ordered In₀.₅Al₀.₅N in Pmn2₁ by PBE+D3(BJ) → computed band gap 1.06 eV [measured: In0.5Al0.5N (alloy, wurtzite, P63mc): optical gap 2.56 eV (film, sputtered on sapphire, degenerate n-type 10^20-10^21 cm-3, Burstein-Moss shifted)]
ordered SnS₀.₅Se₁.₅ in P1̄, v_Se⁰ (site 2 of 3), 24-atom supercell by HSE06@PBE → computed widest gap near the Fermi level 0.990 eV, computed gap between filled and empty levels 0.990 eV
ZrCuSiAs in P4/nmm by PBEsol → lattice constant a 3.640 Å, lattice constant c 9.514 Å [measured: a = 3.674, c = 9.571 Å (ZrCuSiAs type)]
ordered W₀.₅Mo₀.₅S₀.₅Te₁.₅ in P3m1 by PBE → computed widest gap near the Fermi level 0.244 eV, computed gap between filled and empty levels 0.244 eV
Mn₂PAsS₆ in Cm, 2D form, number of layers: 1 by r²SCAN (remark: doubtful) → work function 4.83 eV
W (wolfram), (110) surface, 8.9 Å thick layer by LDA+SOC (remark: doubtful: it includes the strain energy of another functional's geometry) → surface energy 3.68 J/m² [measured: W (Im-3m): mean surface energy 2.9 J/m²]
LuLaS₃ in P2₁/m by HSE06@PBE → computed smallest direct gap 2.914 eV
NiPtSi₂ (010) in Pmc2₁, 5.7 Å thick layer by LDA → work function 5.03 eV
ZrTiNTe₂ in R3m, 2D form, number of layers: 1 by r²SCAN → computed band gap 0.00 eV
alpha-dibismuth triselenide, 2D form, number of layers: 1 by vdW-DF → ionization potential 6.05 eV
ordered ZrSn₀.₅Ge₀.₅O₄ in Immm by rigid-ion Morse (force field) → bulk modulus 251 GPa
CsBrF in I4/mmm, (110) surface, 9.1 Å film by HSE06@PBE → computed smallest direct gap 3.958 eV
HfSe2 in P63/mmc, sheet, 1 layer by PBE+D3(BJ) → ionization potential 6.34 eV
Al₆C₃SeS₂ (101̄0) in P31m, 5.2 Å thick layer by PBEsol → electron affinity 3.75 eV
ordered Ga₂Sn₀.₅Si₀.₅O₅ in Amm2 by HSE06@PBE → computed widest gap near the Fermi level 4.014 eV, computed gap between filled and empty levels 4.014 eV
Bi₂Se₃O₁₀ in C2/c, v_Se⁰ (4-fold site), 30-atom simulation cell, with respect to the elemental phases by PBE → formation energy 4.79 eV